Simulation summary

surface reaction SiF<sub>3</sub>N(CH<sub>3</sub>)<sub>2</sub>* → SiF<sub>2</sub>N(CH<sub>3</sub>)<sub>2</sub>* + F* on the Si-terminated PtSi(011) surface (axes b < a < c) / harmonic transition-state theory on optB88-vdW//rev-vdW-DF2 (remark: the same calculation in rev-vdW-DF2 missed its lab check on barriers) / log10 of the forward rate constant in s⁻¹ at 200 °C: 7.4 / log10 of the forward rate constant in s⁻¹ at 300 °C: 8.3 / log10 of the forward rate constant in s⁻¹ at 400 °C: 8.9 / lg(k<sub>rev</sub>/s⁻¹) at 300 °C, site-normalised, unit coverages: -1.2 / log10 of the reaction probability per incident gas molecule at 300 °C: -2.9
C<sub>2</sub>H<sub>6</sub>_ad → 2 CH<sub>3</sub>_ad on Mo(110) / harmonic transition-state theory on r2SCAN+rVV10//rev-vdW-DF2 (remark: the same calculation in rev-vdW-DF2 missed its lab check on barriers; only an estimate, as no saddle converged) / log10 of the forward rate constant in s⁻¹ at 200 °C: -0.2 / log10 of the forward rate constant in s⁻¹ at 300 °C: 1.5 / log10 of the forward rate constant in s⁻¹ at 400 °C: 2.7 / lg(k<sub>rev</sub>/s⁻¹) at 300 °C, site-normalised, unit coverages: -7.3 / log10 of the reaction probability per incident gas molecule at 300 °C: -9.9
the reaction SiHBr2* → SiHBr* + Br* on Si-terminated hexagonal MoSi2(10-11) / harmonic transition-state theory on r2SCAN+rVV10//rev-vdW-DF2 (remark: the same calculation in rev-vdW-DF2 missed its lab check on barriers; the surface itself rearranges; an earlier saddle may be higher) / log10 of the forward rate constant in s⁻¹ at 200 °C: 12.0 / log10 of the forward rate constant in s⁻¹ at 300 °C: 12.1 / log10 of the forward rate constant in s⁻¹ at 400 °C: 12.2 / lg(k<sub>rev</sub>/s⁻¹) at 300 °C, site-normalised, unit coverages: 5.2
surface reaction CH<sub>3</sub>NC(CH<sub>3</sub>)O_ads → CH<sub>3</sub>NC(CH<sub>2</sub>)O_ads + H_ads on single-crystal Ru(10-11) / harmonic transition-state theory on RPBE//rev-vdW-DF2 / log10 of the forward rate constant in s⁻¹ at 200 °C: 7.6 / log10 of the forward rate constant in s⁻¹ at 300 °C: 8.5 / log10 of the forward rate constant in s⁻¹ at 400 °C: 9.1 / lg(k<sub>rev</sub>/s⁻¹) at 300 °C, site-normalised, unit coverages: 6.3